| Formula | Symmetry | System | Functional | Result |
|---|---|---|---|---|
| LiGaCl4 | I-4 | - | WC | Hill shear modulus 3.17 GPa; modulus of elasticity (Hill average) 8.09 GPa; C11 7.98 GPa; C12 3.19 GPa; C13 6.51 GPa |
| Sb4O2S2TeSe | P-1 | P-1 ordering, 100% unlike pairs | MACE-MPA-0+D3(BJ) (machine-learned potential) | Hill shear modulus 14.44 GPa; modulus of elasticity (Hill average) 37.42 GPa; frequency of the highest optical mode at Γ in the computed cell 542.9 1/cm; E − E(Cm ordering) 0.285 meV atom⁻¹; Voigt-Reuss-Hill Poisson ratio ν_VRH 0.296 |
| Mg2Y3Tl | P-3m1 | - | SevenNet-l3i5 (machine-learned potential) | Hill shear modulus 15.81 GPa; modulus of elasticity (Hill average) 42.58 GPa; C11 74.85 GPa; C12 36.93 GPa; C13 26.93 GPa; C33 84.20 GPa |
| Pd2NiSn | P4/mmm | - | PET-OMat-S (machine-learned potential) | Hill shear modulus 58.08 GPa; modulus of elasticity (Hill average) 154.4 GPa; C11 206.0 GPa; C12 124.8 GPa; C13 120.7 GPa; C33 209.6 GPa |
| TiSiO4 (titanium orthosilicate) | Cmmm | - | SevenNet-l3i5 (machine-learned potential) | Hill shear modulus 134.2 GPa; modulus of elasticity (Hill average) 335.3 GPa; Voigt-Reuss-Hill Poisson ratio ν_VRH 0.249; longitudinal acoustic velocity (polycrystalline average) 9.835 km s⁻¹; transverse sound velocity vt of the polycrystalline aggregate 5.688 km s⁻¹; Debye temperature from elastic constants 892.8 K |
| HfMoFe | Imma | - | SevenNet-0 (machine-learned potential) | Hill shear modulus 40.09 GPa; modulus of elasticity (Hill average) 111.1 GPa; Voigt-Reuss-Hill Poisson ratio ν_VRH 0.386; longitudinal acoustic velocity (polycrystalline average) 4.357 km s⁻¹; transverse sound velocity vt of the polycrystalline aggregate 1.880 km s⁻¹; Debye temperature from elastic constants 250.3 K |
| Cs2LiBiCl6 | Fm-3m | - | vdW-DF-cx | Hill shear modulus 13.58 GPa; modulus of elasticity (Hill average) 34.10 GPa; C11 43.97 GPa; C12 12.83 GPa; C44 12.40 GPa |
| AuGaS2 | P42/m | - | r2SCAN meta-GGA | Hill shear modulus 5.87 GPa; modulus of elasticity (Hill average) 14.47 GPa; C11 13.07 GPa; C12 -2.41 GPa; C13 7.25 GPa |
| Li2MnAlO4 | Pmn21 | - | PET-OMat-S (machine-learned potential) | Hill shear modulus 42.46 GPa; modulus of elasticity (Hill average) 108.4 GPa; Voigt-Reuss-Hill Poisson ratio ν_VRH 0.277; longitudinal acoustic velocity (polycrystalline average) 6.683 km s⁻¹; transverse sound velocity vt of the polycrystalline aggregate 3.712 km s⁻¹; Debye temperature from elastic constants 557.5 K |
| Co5Ni7 | C2/m | - | MEAM (force field) | Hill shear modulus 89.56 GPa; modulus of elasticity (Hill average) 234.0 GPa; Voigt-Reuss-Hill Poisson ratio ν_VRH 0.306; longitudinal acoustic velocity (polycrystalline average) 6.015 km s⁻¹; transverse sound velocity vt of the polycrystalline aggregate 3.178 km s⁻¹; Debye temperature from elastic constants 475.4 K |
| BaFeSeO6 | P312 | - | PET-OMat-S+D3(BJ) (machine-learned potential) | Hill shear modulus 35.22 GPa; modulus of elasticity (Hill average) 94.05 GPa; C11 171.7 GPa; C12 95.90 GPa; C13 51.27 GPa; C33 135.7 GPa |
| SnGeSi4N8 | Pm | - | PET-MAD-S 1.6+D3(BJ) (machine-learned potential) | Hill shear modulus 90.95 GPa; modulus of elasticity (Hill average) 234.5 GPa; Voigt-Reuss-Hill Poisson ratio ν_VRH 0.289; empirically estimated Vickers hardness 13.73 GPa; longitudinal acoustic velocity (polycrystalline average) 8.460 km s⁻¹; transverse sound velocity vt of the polycrystalline aggregate 4.606 km s⁻¹ |
| Fe3GeN | Cmcm | - | PET-OMat-S (machine-learned potential) | Hill shear modulus 62.31 GPa; modulus of elasticity (Hill average) 161.4 GPa; Voigt-Reuss-Hill Poisson ratio ν_VRH 0.295; longitudinal acoustic velocity (polycrystalline average) 5.187 km s⁻¹; transverse sound velocity vt of the polycrystalline aggregate 2.795 km s⁻¹; Debye temperature from elastic constants 423.1 K |
| FeCu7 | I4/mmm | - | PET-OMat-S (machine-learned potential) | Hill shear modulus 47.57 GPa; modulus of elasticity (Hill average) 128.3 GPa; C11 176.7 GPa; C12 119.0 GPa; C13 128.1 GPa; C33 168.1 GPa |
| ScIn3C3 | P63/mmc | - | PET-OMat-S (machine-learned potential) | Hill shear modulus 62.05 GPa; modulus of elasticity (Hill average) 155.9 GPa; C11 225.4 GPa; C12 98.92 GPa; C13 47.01 GPa; C33 155.2 GPa |
| MgTiCdGa | Pmmm | same cell size and shape as MgTiZnGa | PET-OMat-S (machine-learned potential) | Hill shear modulus 65.13 GPa; modulus of elasticity (Hill average) 165.8 GPa; Voigt-Reuss-Hill Poisson ratio ν_VRH 0.273; longitudinal acoustic velocity (polycrystalline average) 5.695 km s⁻¹; transverse sound velocity vt of the polycrystalline aggregate 3.183 km s⁻¹; Debye temperature from elastic constants 415.0 K |
| LuNi4Cu3O12 | Im-3 | - | SevenNet-0 (machine-learned potential) | Hill shear modulus 34.74 GPa; modulus of elasticity (Hill average) 95.36 GPa; C11 175.5 GPa; C12 99.21 GPa; C44 32.63 GPa; Voigt-Reuss-Hill Poisson ratio ν_VRH 0.372 |
| Sc5Ag4Al | P4/mmm | - | r2SCAN meta-GGA | Hill shear modulus 37.24 GPa; modulus of elasticity (Hill average) 97.78 GPa; C11 116.1 GPa; C12 71.44 GPa; C13 73.40 GPa; C33 114.9 GPa |
| Mn2Pb | P-62m | - | MACE-MPA-0 (machine-learned potential) | Hill shear modulus 16.65 GPa; modulus of elasticity (Hill average) 45.93 GPa; C11 79.30 GPa; C12 61.82 GPa; C13 44.50 GPa; C33 109.6 GPa |
| Sr2TiOsO6 | Fm-3m | - | PET-OMat-S (machine-learned potential) | Hill shear modulus 83.19 GPa; modulus of elasticity (Hill average) 216.2 GPa; C11 317.1 GPa; C12 111.2 GPa; C44 72.12 GPa; Voigt-Reuss-Hill Poisson ratio ν_VRH 0.300 |
| LaAuGa | P63/mmc | - | SevenNet-l3i5 (machine-learned potential) | Hill shear modulus 21.31 GPa; modulus of elasticity (Hill average) 57.60 GPa; Voigt-Reuss-Hill Poisson ratio ν_VRH 0.351; longitudinal acoustic velocity (polycrystalline average) 3.184 km s⁻¹; transverse sound velocity vt of the polycrystalline aggregate 1.524 km s⁻¹; Debye temperature from elastic constants 175.8 K |
| Co5Al2In | Cmmm | - | PET-OMat-S (machine-learned potential) | Hill shear modulus 64.98 GPa; modulus of elasticity (Hill average) 171.4 GPa; Voigt-Reuss-Hill Poisson ratio ν_VRH 0.319; longitudinal acoustic velocity (polycrystalline average) 5.636 km s⁻¹; transverse sound velocity vt of the polycrystalline aggregate 2.904 km s⁻¹; Debye temperature from elastic constants 417.3 K |
| CaPbTi2O6 | P4mm | - | DFT (PBEsol) | Hill shear modulus 49.46 GPa; modulus of elasticity (Hill average) 126.8 GPa; C11 275.2 GPa; C12 101.5 GPa; C13 80.77 GPa |
| Fe4CoNi15 | P4/mmm | - | SevenNet-l3i5 (machine-learned potential) | Hill shear modulus 84.30 GPa; modulus of elasticity (Hill average) 221.3 GPa; C11 264.6 GPa; C12 163.6 GPa; C13 163.4 GPa; C33 259.9 GPa |